DFT results

Calculations on Sr2BiOsO6 (space group C2/m) with r2SCAN shifted to the HSE06 gap yield a refractive index at 589 nm at 13° to the c axis of 2.72, a refractive index n along [010] at λ = 589 nm of 2.72 and a refractive index n at 47° from [100] (λ = 589 nm) of 2.89.
Calculations on Y6NiIr5 (space group Cmmm) with r2SCAN meta-GGA yield a ΔHf of -0.79 eV/atom.
With r2SCAN meta-GGA, we obtain for Y3ReO8 (space group P2_1/c) a calculated band gap of 2.11 eV.
Calculations on BaYOsO6 (space group P312) with r2SCAN meta-GGA yield a ΔHf of -2.32 eV/atom.
With r2SCAN meta-GGA, we obtain for Cd4Be3Si3O12Se (space group P-43n) a cell volume per atom of 13.4 A^3/atom.
Calculations on MgTiRhIr (space group F-43m) with r2SCAN meta-GGA yield a ⟨V_Bader⟩(Mg) of 4.8 Å³, a ⟨V_Bader⟩(Ti) of 9.0 Å³, a ⟨V_Bader⟩(Rh) of 20.2 Å³ and a ⟨V_Bader⟩(Ir) of 24.2 Å³.
Calculations on CsCuRhCl6 (space group C2) with r2SCAN+rVV10 yield an electron effective mass at 7° from [101] of 11 m0 and an electron effective mass along the b axis of 15 m0.
Calculations on Ag3ReBr6Cl2 (space group C2/m) with r2SCAN+rVV10 yield a total magnetic moment per atom of 0.17 μB/atom.
Calculations on Ba8Rh3Se (space group R-3m) with r2SCAN+rVV10 yield a single-crystal elastic constant C11 of 33.8 GPa, a single-crystal elastic constant C12 of 12.4 GPa, a single-crystal elastic constant C13 of 7.9 GPa, a single-crystal elastic constant C33 of 12.0 GPa, a single-crystal elastic constant C44 of 4.9 GPa and a single-crystal elastic constant C14 of 1.5 GPa.
Calculations on TiFeCuSn (space group F-43m) with r2SCAN meta-GGA yield a ⟨V_Bader⟩(Ti) of 10.8 Å³, a ⟨V_Bader⟩(Fe) of 15.0 Å³, a ⟨V_Bader⟩(Cu) of 14.1 Å³ and a ⟨V_Bader⟩(Sn) of 19.3 Å³.
Calculations on Sc5VRu6 (space group Cmmm) with r2SCAN meta-GGA yield a plasma energy of 5.56 eV, a root-mean-square Fermi velocity of 5.36 ×10⁵ m/s, an electrical resistivity times electron MFP of 9.42 ×10⁻¹⁶ Ω m², a plasma frequency along the direction where it is lowest of 5.39 eV, an ωp,max of 5.85 eV and a ρλ product along the best axis of 8.86 ×10⁻¹⁶ Ω m².
With r2SCAN+rVV10 shifted to the HSE06 gap, we obtain for γ-ammonium bromide an energy at which direct absorption first reaches 1 per micrometre of 5.67 eV, a calculated blueshift of the absorption onset from the bandgap of 0.08 eV, an energy at which direct absorption first reaches 10 per micrometre of 6.36 eV, a direct optical absorption coefficient α at λ = 589 nm of 0.00 per μm and an ideal solar conversion efficiency of a 0.5 micron thick PV cell without phonon-assisted absorption of 0.0 %.
Calculations on Zr2CAs (space group P6_3/mmc) with r2SCAN meta-GGA yield a Zr–C nearest-neighbor distance of 2.38 Å and a Zr–As nearest-neighbor distance of 2.75 Å.
Calculations on La5ScZn6 (space group Immm) with r2SCAN meta-GGA yield an elastic shear modulus of 23.2 GPa, an E of 60.4 GPa, a Poisson's ratio of 0.30, a density of 6.29 g/cm^3, a bulk modulus of 50.6 GPa and a universal anisotropy of 0.94.
Calculations on LiAlCr4S8 (space group F-43m) with r2SCAN shifted to the HSE06 gap yield a direct optical absorption coefficient α at λ = 589 nm of 0.00 per μm and an ideal solar conversion efficiency of a 0.5 micron thick PV cell without phonon-assisted absorption of 5.9 %.
Calculations on Mg2In (space group P-62m) with r2SCAN meta-GGA yield a ⟨V_Bader⟩(Mg) of 9.0 Å³ and a ⟨V_Bader⟩(In) of 50.0 Å³.